First-principles data

CuZnBi [Cmcm]
functional: rev-vdW-DF2
V/N: 20.4 Å³ per atom

C4H12Si [Pnma], at 8 GPa
functional: SevenNet-l3i5+D3(BJ) (machine-learned potential)
V/N: 6.3 Å³ per atom

In3AlN3P [P3m1]
functional: r2SCAN
V/N: 16.4 Å³ per atom

PtCuAl6 [P-6m2]
functional: PBEsol
V/N: 15.6 Å³ per atom

RuZrNbN2 [R3m]
functional: PET-OMat-S (machine-learned potential)
V/N: 12.6 Å³ per atom

CaNiCl4 [I4/mcm]
functional: r2SCAN
V/N: 22.2 Å³ per atom

Ti2V2Si2C [Cm], at 3 GPa
functional: PBEsol
V/N: 12.8 Å³ per atom

Rn [Im-3m]
functional: r²SCAN+rVV10
V/N: 64.0 Å³ per atom

Cs2BaSrTe2F2 [P4mm]
functional: HSE06
V/N: 33.3 Å³ per atom

ordered Mo0.75W0.25Se3 [Cm]
functional: r²SCAN+rVV10
V/N: 27.2 Å³ per atom

Zr2GaB [R-3m], ε_biax = +1% in the (11-20) plane
functional: HSE06
V/N: 17.9 Å³ per atom

Fe13Ge3 [Pm-3m]
functional: PBEsol
V/N: 11.1 Å³ per atom